Computed values

[r2SCAN + spin-orbit coupling] La2YScS6 (P21/c, #14), hole transport: Seebeck coefficient at 300 K and a carrier concentration of 1e+18 cm⁻³ = 457 uV/K, Seebeck coefficient at 300 K and a carrier concentration of 1e+19 cm⁻³ = 263 uV/K, Seebeck coefficient at 300 K and a carrier concentration of 1e+20 cm⁻³ = 103 uV/K, Seebeck coefficient at 300 K and a carrier concentration of 1e+21 cm⁻³ = 45 uV/K
[PBEsol + spin-orbit coupling] Sn5Te6 (R-3m, #166): phonon energy at which the cumulative resistivity at 77 K reaches 50% of its total = 7.1 meV
[r2SCAN] PdTiO4 (Cmmm): average on-site harmonic force constant for palladium = 594 N/m, average on-site harmonic force constant for titanium = 236 N/m, average on-site harmonic force constant for oxygen = 234 N/m
[r2SCAN + spin-orbit coupling] LaSnSbO6 (P312, #149), hole transport: Seebeck coefficient at 600 K and a carrier concentration of 1e+18 cm⁻³ = 838 uV/K, Seebeck coefficient at 600 K and a carrier concentration of 1e+19 cm⁻³ = 640 uV/K, Seebeck coefficient at 600 K and a carrier concentration of 1e+20 cm⁻³ = 442 uV/K, Seebeck coefficient at 600 K and a carrier concentration of 1e+21 cm⁻³ = 242 uV/K